Simulation summary

Crystal	Symmetry	Case	Theory	Remark	Calculated electronic band gap [eV]	observed
B2NP	#31	-	DFT (PBEsol)	-	0.17	-
Sn2PtS3Se3	P3m1	+0.5% uniaxial strain along [1-100]	HSE06+D3	-	0.97	-
Na2Nb2SeS5	Cm	-	WC	-	0.00	-
Be2NaP3Zn2	#12	R-3m ordering, 67% unlike pairs	hybrid DFT (HSE06)	-	0.93	-
Pd	Fm-3m	-	DFT (r2SCAN)	-	0.00	band gap = 0 eV (a metal, no gap)
AgO3S	#11	-	DFT (PBEsol)	doubtful	1.14	-
Br6CeCs2	#164	-	r2SCAN+rVV10	-	1.49	-
C6H12N2O8	P-1	-	HSE06+D3	-	5.40	-